Calculated properties

Cu3Ag4 (space group I4mm) was studied in DFT (r2SCAN), where its ⟨ε2^inter⟩ (800–2500 nm) equals 8.0.
Within DFT (r2SCAN), Ce2CrIrP2O2 (space group P-4m2, tetragonal) is found to have a ⟨ε2^inter⟩ (800–2500 nm) of 19.
iron aluminum silicide (Fe3Al2Si4) (space group Cmcm, orthorhombic) was studied in DFT (r2SCAN), where its ⟨ε2^inter⟩ (800–2500 nm) equals 8.6.
intermetallic V3Mn4Fe (space group P4/mmm, tetragonal) was studied in DFT (r2SCAN), where its ⟨ε2^inter⟩ (800–2500 nm) equals 36.
WSb2S (space group C2/m, monoclinic) was studied in DFT (r2SCAN), where its ⟨ε2^inter⟩ (800–2500 nm) equals 12.
Within DFT (r2SCAN), BaLaCuSi3 (space group Fmmm) is found to have a ⟨ε2^inter⟩ (800–2500 nm) of 16.
Within DFT (r2SCAN), intermetallic YRh2Al10 (space group Cmcm, orthorhombic) is found to have a ⟨ε2^inter⟩ (800–2500 nm) of 48.
Within DFT (r2SCAN), intermetallic La2IrPd (space group P21/m, monoclinic) is found to have a ⟨ε2^inter⟩ (800–2500 nm) of 20.
Ti2NbIn (space group P4/mmm) was studied in DFT (r2SCAN), where its ⟨ε2^inter⟩ (800–2500 nm) equals 29.
RhIrZn4Ge2 (space group P-6m2) was studied in DFT (r2SCAN), where its ⟨ε2^inter⟩ (800–2500 nm) equals 12.
Within DFT (r2SCAN), yttrium zirconium germanide (YZrGe) (space group P4/nmm, tetragonal) is found to have a ⟨ε2^inter⟩ (800–2500 nm) of 23.
zirconium gallium carbide (Zr5Ga2C3) (space group R-3m, rhombohedral) was studied in DFT (r2SCAN), where its ⟨ε2^inter⟩ (800–2500 nm) equals 22.
intermetallic CaPd12Bi3 (space group P4/mmm, tetragonal) was studied in DFT (r2SCAN), where its ⟨ε2^inter⟩ (800–2500 nm) equals 45.
Within DFT (r2SCAN), intermetallic Ti2Au8Al (space group Immm, orthorhombic) is found to have a ⟨ε2^inter⟩ (800–2500 nm) of 40.
tantalum phosphide (Ta5P4) (space group I4/m, tetragonal) was studied in DFT (r2SCAN), where its ⟨ε2^inter⟩ (800–2500 nm) equals 36.
W2Mn2Fe2GaAl (space group P-4m2) was studied in DFT (r2SCAN), where its ⟨ε2^inter⟩ (800–2500 nm) equals 42.